TaCl4 (space group C2/m) was studied in r2SCAN+rVV10, where its calculated minimum direct energy gap equals 1.411 eV.
InB4Sb5 (space group Imm2) was studied in PET-OMat-S (machine-learned potential), where its G$_{Hill}$ equals 51.19 GPa, its polycrystalline Young's modulus (Hill) equals 125.6 GPa, its ν$_{VRH}$ equals 0.227, its empirically estimated Vickers hardness equals 7.729 GPa, its polycrystalline longitudinal sound velocity equals 4.898 km/s and its aggregate shear-wave velocity V$_{S}$ equals 2.910 km/s.
Within LDA, Mg3Pd4Ga2 (space group P-3m1) is found to have an electronic DOS in a window of about ±0.2 eV centered on the Fermi energy of 0.371 states/eV per atom.
Within PET-OMat-S (machine-learned potential), SrCo4P3 (space group P4/mmm) is found to have a B$_{0}$ of 108 GPa.
Hf$_{8}$Mo (space group I4/mmm) (lattice fixed to that of Ta$_{8}$Mo) was studied in LDA, where its electronic DOS in a window of about ±0.2 eV centered on the Fermi energy equals 1.218 states/eV per atom.
IrCuN$_{4}$ (space group Cmmm) was studied in HSE, where its heat of formation equals 1.87 eV atom⁻¹.
C7H6BrN3O4S2 (space group P1) was studied in r2SCAN+D3(BJ) (remark: doubtful), where its CBM effective mass equals 4.12 m₀.
Sc$_{2}$GaSb (space group Cmcm) (-2.4% uniaxial deformation along [001]) was studied in r²SCAN, where its lattice constant a equals 4.200 Å, its b-axis lattice constant equals 21.90 Å, its unit-cell parameter c equals 3.927 Å, its density equals 5.174 g/cm³, its average nearest-neighbor distance equals 2.790 Å and its maximum distance from Sc to its first-shell neighbors equals 3.227 Å.